- SiH₂Cl₂ on the Si-terminated (101̄2) surface of NbSi₂ precovered with 5.2 I/nm², surface cell area 1.53 nm²: rev-vdW-DF2 (remark: the surface itself rearranges) r_max(Cl–Si), adsorbate-internal bonds 2.07 Å, adsorbate Si–H bond length 1.48 Å
- SiHCl₃_ad on the mixed Ni–Si termination of NiSi(111) already covered by Si adatoms at an areal density of 2.6 nm⁻², surface cell area 1.16 nm²: rev-vdW-DF2 r_max(Cl–Si), adsorbate-internal bonds 2.05 Å, adsorbate Si–H bond length 1.48 Å
- SiHCl₂ adsorbate on the Si termination of CoSi₂(111) with an existing CH₂CHCH₂ adlayer (6.3 CH₂CHCH₂ nm⁻²), surface cell area 1.12 nm²: rev-vdW-DF2 (remark: the surface itself rearranges; an adsorbed state may be short-lived; the search may have missed a lower arrangement of the layer) r_max(Cl–Si), adsorbate-internal bonds 2.09 Å, adsorbate Si–H bond length 1.51 Å
- SiCl4 adsorbed on Si-terminated PtSi(011) (axes b < a < c) precovered with 15.8 Si per nm², surface cell area 1.58 nm²: rev-vdW-DF2 (remark: the search may have missed a lower arrangement of the layer) r_max(Cl–Si), adsorbate-internal bonds 2.04 Å
- Si2Cl6 adsorbed on Si-terminated ZrSi2(021) (axes c < a < b): rev-vdW-DF2 r_max(Cl–Si), adsorbate-internal bonds 2.06 Å, Si–Si bond length in the adsorbate 2.37 Å
- SiCl3I adsorbed on Si-terminated tetragonal WSi2(112): rev-vdW-DF2 r_max(Cl–Si), adsorbate-internal bonds 2.05 Å, adsorbate Si–I bond length 2.44 Å
- SiH₂Cl₂ on Si-terminated RhSi(011) (MnP prototype, axes b < a < c): rev-vdW-DF2 (remark: some starts fell apart, so it may be short-lived) r_max(Cl–Si), adsorbate-internal bonds 2.06 Å, r_max(Si–H), adsorbate-internal bonds 1.51 Å